ZrNiAl-type YPdAl, r2SCAN structure; r²SCAN; average Fermi velocity: 4.86 ×10⁵ m/s